compound, space group, case, functional, remark, electron affinity [eV], experiment
B1 AgCl (001) surface, -, thickness t = 10.9 Å, GGA-PBEsol, -, 4.51, AgCl (Fm-3m): electron affinity = 3 eV
ZnGeBr₆, R3, "two-dimensional crystal, 1L nanosheet", DFT-LDA, -, 5.76, -
wurtzite InSb, P63mc, "(10-10) surface, 8.0 Å film", r2SCAN meta-GGA, -, 3.84, "InSb (zincblende, F-43m): electron affinity = 4.72 eV (300 K)"
Ca₂VN₃ (001) surface, C2/c, thickness t = 17.2 Å, GGA-PBEsol, -, 2.98, -
In₂Ga₂SeSTe₂, -, two-dimensional crystal, DFT-LDA, doubtful, 4.20, -
WZ AlAs (101̄0) surface, -, thickness t = 6.9 Å, HSE06 hybrid DFT, -, 3.58, AlAs (F-43m): electron affinity = 3.5 eV (300 K)
HfZr₃Se₈, P3̄m1, "two-dimensional crystal, 2 monolayers", PBE+D3(BJ), -, 5.20, -
MgZn2Te3, Imm2, "(100) surface, 10.9 Å film", r²SCAN+D3(BJ), -, 3.21, -
InAl₂P₂As (112̄0) surface, P3m1, thickness t = 8.0 Å, HSE06@PBE, -, 3.91, -
Cs₂HF (112̄0) surface, R3̄m, thickness t = 4.4 Å, GGA-PBE, -, 0.73, -
InGaS₂, P3̄m1, "two-dimensional crystal, 1L nanosheet", HSEsol, doubtful, 3.94, -
orthorhombic tridymite (SiO₂), C222₁, "(110) facet, thickness t = 8.7 Å", HSE06@PBE, -, 2.60, "SiO2 (amorphous): electron affinity = 0.9 eV (300 K, approximate)"